Computed values

rutile TiO2 (P42/mnm), In on Ti's site by r2SCAN => In–O nearest-neighbour bond length for charge +1 2.06 Å, magnitude of the In displacement from its lattice site for defect charge +1 0.09 Å